r2SCAN+rVV10 run on CaAl3(NO2)F12 (C2/m, no. 12) finished: crystallographic density Dx = 2.50 g cm⁻³, E_compound − E_competing phases = 23 meV/atom, E_coh = 5.05 eV atom⁻¹
DFT-r2SCAN run on ZnGa12As2Se13 (Cm) finished: crystallographic density Dx = 4.98 g cm⁻³, E_compound − E_competing phases = 20 meV/atom, E_coh = 3.31 eV atom⁻¹
r2SCAN+rVV10 run on Sn2SbO6 (P4_2/mnm, no. 136) finished: crystallographic density Dx = 6.72 g cm⁻³, E_compound − E_competing phases = 110 meV/atom, E_coh = 4.70 eV atom⁻¹, density of states at the Fermi energy = 0.23 per eV per atom
DFT-r2SCAN run on Ca5In2Sb2P4 (Pbam, no. 55) finished: crystallographic density Dx = 3.97 g cm⁻³, E_compound − E_competing phases = 26 meV/atom, E_coh = 3.62 eV atom⁻¹
r2SCAN+U run on copper tantalum niobium oxide Cu2TaNb3O11 (C2/c, no. 15) finished: crystallographic density Dx = 6.02 g cm⁻³, E_compound − E_competing phases = 31 meV/atom
DFT-r2SCAN run on lanthanum tantalum tungsten oxide La4Ta4W5O27 (P-3c1, no. 165) finished: crystallographic density Dx = 8.07 g cm⁻³, E_compound − E_competing phases = 100 meV/atom, E_coh = 6.99 eV atom⁻¹, density of states at the Fermi energy = 0.27 per eV per atom
DFT-PBEsol run on RbK3O (P63/mmc) finished: crystallographic density Dx = 1.39 g cm⁻³, density of states at the Fermi energy = 0.25 per eV per atom
r2SCAN+rVV10 run on Ba16GeO17 (P1) finished: crystallographic density Dx = 5.97 g cm⁻³, E_compound − E_competing phases = 54 meV/atom, E_coh = 5.33 eV atom⁻¹
DFT-r2SCAN run on lithium magnesium titanium boride LiMg3Ti2B12 (P6mm, no. 183) finished: crystallographic density Dx = 3.09 g cm⁻³, E_compound − E_competing phases = 48 meV/atom, E_coh = 5.48 eV atom⁻¹, density of states at the Fermi energy = 0.14 per eV per atom
DFT-r2SCAN run on samarium yttrium nitride Sm5YN4 (P2/c, no. 13) finished: crystallographic density Dx = 7.46 g cm⁻³, E_compound − E_competing phases = 58 meV/atom, density of states at the Fermi energy = 0.29 per eV per atom
DFT-r2SCAN run on magnesium indium oxide Mg3InO4 (Pm-3m, no. 221) finished: crystallographic density Dx = 4.69 g cm⁻³, E_compound − E_competing phases = 349 meV/atom, E_coh = 4.63 eV atom⁻¹, density of states at the Fermi energy = 0.10 per eV per atom
DFT-r2SCAN run on ordered Tc4Ge0.5Si0.5 (Amm2, no. 38) finished: crystallographic density Dx = 10.46 g cm⁻³, E_coh = 5.93 eV atom⁻¹, density of states at the Fermi energy = 0.791 per eV per atom
r2SCAN+rVV10 run on KIn2PTe2 (P-4m2, no. 115) finished: crystallographic density Dx = 4.79 g cm⁻³, E_compound − E_competing phases = 49 meV/atom, E_coh = 3.12 eV atom⁻¹
DFT-r2SCAN run on scandium oxide Sc8O7 (R-3m, no. 166) finished: crystallographic density Dx = 4.40 g cm⁻³, E_compound − E_competing phases = 91 meV/atom, E_coh = 6.38 eV atom⁻¹, density of states at the Fermi energy = 0.44 per eV per atom
r2SCAN+rVV10 run on Sb2SiO5 (C2/c, no. 15) finished: crystallographic density Dx = 5.33 g cm⁻³, E_coh = 5.11 eV atom⁻¹
DFT-r2SCAN run on Sc-Co-Be compound Sc2CoBe3 (R-3m, no. 166) finished: crystallographic density Dx = 3.77 g cm⁻³, E_compound − E_competing phases = 54 meV/atom, E_coh = 4.20 eV atom⁻¹, density of states at the Fermi energy = 0.55 per eV per atom
DFT-r2SCAN run on Th2Pa2SnN4Te (P4/mmm, no. 123) finished: crystallographic density Dx = 9.89 g cm⁻³, E_compound − E_competing phases = 26 meV/atom, E_coh = 6.72 eV atom⁻¹, density of states at the Fermi energy = 0.10 per eV per atom
DFT-r2SCAN run on Ra-Sn compound Ra4Sn (P4/nbm, no. 125) finished: crystallographic density Dx = 5.41 g cm⁻³, E_coh = 2.07 eV atom⁻¹
r2SCAN+rVV10 run on Mg3W3Si4O10S6F2 (Cm) finished: crystallographic density Dx = 4.82 g cm⁻³, E_compound − E_competing phases = 9 meV/atom, E_coh = 5.99 eV atom⁻¹
r2SCAN+rVV10 run on Cd2GaAsS2 (Pmn2_1, no. 31) finished: crystallographic density Dx = 4.99 g cm⁻³, E_compound − E_competing phases = 11 meV/atom, E_coh = 3.14 eV atom⁻¹
DFT-r2SCAN run on Sc3O4 (P2/c) finished: crystallographic density Dx = 3.88 g cm⁻³, E_coh = 6.88 eV atom⁻¹, density of states at the Fermi energy = 0.318 per eV per atom
DFT-r2SCAN run on titanium carbide Ti8C5 (R-3m, no. 166) finished: crystallographic density Dx = 4.58 g cm⁻³, E_compound − E_competing phases = 21 meV/atom, E_coh = 6.66 eV atom⁻¹, density of states at the Fermi energy = 0.34 per eV per atom
vdW-DF-cx run on copper diselenide (Pnnm, no. 58) finished: crystallographic density Dx = 6.40 g cm⁻³, E_compound − E_competing phases = -36 meV/atom, density of states at the Fermi energy = 0.48 per eV per atom
DFT-r2SCAN run on calcium magnesium cadmium oxide CaMgCd2O4 (Pmn2_1, no. 31) finished: crystallographic density Dx = 4.81 g cm⁻³, E_compound − E_competing phases = 118 meV/atom, E_coh = 4.23 eV atom⁻¹